According to PBEsol, Ba3La3YO9 (R3) has a ΔE_mix vs. R3 Ba₃Y₄O₉ and R3 Ba₃La₄O₉ of 15.51 meV per atom. According to mBEEF, rhombohedral Ba₃LaY₃O₉ (R3) (remark: doubtful: it includes the strain energy of another functional's geometry) has a ΔE_mix vs. R3 Ba₃Y₄O₉ and R3 Ba₃La₄O₉ of 2.193 meV per atom.